DFT results

With r²SCAN, we obtain for InZr2N MAX phase (crystal structure from r2SCAN) a resistivity–mean free path product for transport along a, constant-λ approximation of 19.0 ×10⁻¹⁶ Ω m², a (ρ₀λ)_c, constant mean free path of 16.2 ×10⁻¹⁶ Ω m² and a ρ_0λ from the directionally averaged conductivity in the constant-mean-free-path approximation of 18.0 ×10⁻¹⁶ Ω m².
With GGA-PBEsol, we obtain for amorphous solid Mo65P35 (quenched from the melt) (remark: a learned potential made the glass) a typical nearest-neighbour P–P separation of 2.92 angstrom, a typical nearest-neighbor distance d_NN from P sites to Mo atoms of 2.38 angstrom and a typical nearest-neighbour Mo–Mo separation of 2.69 angstrom.
Calculations on Cl_i diffusion in CuAl2 intermetallic [No. 140] (direction of maximum diffusivity [001], in Cl2 at 1 bar, extrapolated from infinite dilution, compound phases not considered) with PBEsol + harmonic transition-state theory on rescaled r2SCAN geometries and vibrations (remark: not checked against measurements) yield a log₁₀ of the permeability Φ (atoms m⁻¹ s⁻¹) at 100 °C of -9.7, a log₁₀ of the permeability Φ (atoms m⁻¹ s⁻¹) at 400 °C of 2.5 and a log₁₀ of the permeability Φ (atoms m⁻¹ s⁻¹) at 800 °C of 8.2.
With ωB97M-V//ωB97X-D3(BJ), we obtain for gaseous MoCp2Me2⁻ (doublet, anion of: bis(cyclopentadienyl)dimethylmolybdenum) an electronic energy difference E(quartet) − E(doublet) of 0.20 eV.